DFT-PBEsol predicts that Rb3Bi3Te2SSe3 (#8) has a heat of formation of -0.7 eV/atom.

DFT-PBEsol predicts that Sr2Sn4TeS5 (#5) has a heat of formation of -1.0 eV/atom.

DFT-r2SCAN gives HfNi4Ga (#65) a heat of formation of -0.4 eV/atom.

PET-OMat-S (machine-learned potential) predicts that AlGaNAs (#26) has a heat of formation of -0.5 eV/atom.

r²SCAN+rVV10 gives WRu2Ni (P4/mmm) a heat of formation of 0.0 eV/atom.

DFT-PBEsol gives SrPt3Al2 (P6/mmm) a heat of formation of -1.0 eV/atom.

r²SCAN+rVV10 gives Y2Si2Se7 (#12) (remark: doubtful: it includes the strain energy of another functional's geometry) a heat of formation of -1.1 eV/atom.

BLYP predicts that Sc4Zn3Al (R-3m) (remark: doubtful: it includes the strain energy of another functional's geometry) has a heat of formation of -0.4 eV/atom.

SOGGA predicts that Li2RbPS4 (#121) has a heat of formation of -1.0 eV/atom.

DFT-PBEsol predicts that Cd5S2Se2Te (I-4m2) has a heat of formation of -0.5 eV/atom.

DFT-HSE06 gives CaCuC2 (#38) a heat of formation of 0.1 eV/atom.

PBEsol+D3 predicts that Sr6SnS8 (#225) (remark: doubtful: it includes the strain energy of another functional's geometry) has a heat of formation of -2.0 eV/atom.

r²SCAN+SOC gives LaAu2GeSi (#107) a heat of formation of -0.7 eV/atom.

PET-OMAD-S (machine-learned potential) gives Mg7In (Fm-3m) a heat of formation of 0.0 eV/atom.

r²SCAN+rVV10 predicts that TaSnSi2CGe3 (#8) (remark: doubtful: it includes the strain energy of another functional's geometry) has a heat of formation of 0.4 eV/atom.

DFT-PBEsol gives LuHfZr2 (#65) a heat of formation of 0.1 eV/atom.